MoSe2 (molybdenum diselenide), sheet by r²SCAN+rVV10+SOC -> EA 4.0 eV
Sn2PtSSe5, sheet, under an in-plane biaxial strain of +1.5% by DFT (PBEsol) (remark: doubtful) -> EA 4.8 eV
MoSTe, sheet, -1.5% biaxial strain in its plane by DFT (PBE) (remark: doubtful) -> EA 3.3 eV
GeTe (germanium telluride), sheet by HSE06@PBE -> EA 3.2 eV
GeS (germanium monosulfide), sheet, uniaxial strain εxx = +0.75%, x ∥ shortest lattice vector by revPBE+SOC -> EA 3.2 eV
Sb2Te3, sheet by DFT-LDA -> EA 4.5 eV
WMoTe4, sheet by DFT (PBE) -> EA 3.8 eV
In2TeSe, sheet by DFT-LDA (remark: doubtful) -> EA 4.4 eV
MoWS4, sheet by DFT (PBEsol) -> EA 4.0 eV
Mo3Se5S, sheet by r²SCAN+rVV10 (remark: doubtful) -> EA 4.2 eV
ZrTiSnSe6, sheet by DFT (PBEsol) -> EA 5.4 eV
WO2 (tungsten dioxide), sheet by HSE06@PBE -> EA 4.5 eV
Cr2IBr5, sheet by r²SCAN+rVV10 (remark: doubtful) -> EA 4.7 eV
Sn3ZnO4, sheet, under an in-plane biaxial strain of +1.5% by HSE06@PBE (remark: doubtful) -> EA 2.5 eV
Sn2SbPCl2, sheet, same cell size and shape as Sn2AsPCl2 by PBEsol+D3(BJ) (remark: doubtful) -> EA 4.0 eV
Cd2ZnCl6, sheet by DFT-LDA -> EA 3.8 eV
In2GaSe2S, sheet, uniaxial strain εxx = +1.5%, x ∥ shortest lattice vector by PW91 -> EA 4.5 eV
Sn3GeSSe7, sheet by PBE+D3(BJ) (remark: doubtful) -> EA 5.5 eV
In2Ga2Se3Te, sheet by r2SCAN meta-GGA (remark: doubtful) -> EA 3.9 eV
SnSSe, sheet by DFT-LDA (remark: doubtful) -> EA 5.3 eV
HfO2 (hafnium oxide), sheet by DFT (PBE) (remark: doubtful) -> EA 3.2 eV
HfPtS2Se2, sheet by DFT (PBEsol) (remark: doubtful) -> EA 4.8 eV
HfSeS, sheet by RPBE -> EA 4.8 eV
HgSbSeS2, sheet by DFT (PBEsol) -> EA 4.8 eV
CdBrI, sheet, under an in-plane biaxial strain of -0.8% by WC (remark: doubtful) -> EA 3.7 eV
CdSn3O4, sheet, +2% in-plane uniaxial strain perpendicular to the shortest lattice vector by PW91 (remark: doubtful) -> EA 2.7 eV
BiInSe2Te, sheet, +0.5% biaxial strain in its plane by DFT (PBEsol) (remark: doubtful) -> EA 4.9 eV
Hf4SeS7, sheet by r2SCAN meta-GGA -> EA 5.1 eV
BiIn3Se3Te3, sheet by DFT (PBEsol) (remark: doubtful) -> EA 5.4 eV
Sc2SeTe2, sheet by DFT (PBE) -> EA 4.9 eV
GeS2 (germanium disulfide), sheet by DFT (PBEsol) -> EA 4.2 eV
GaTe, sheet by rev-vdW-DF2 -> EA 4.0 eV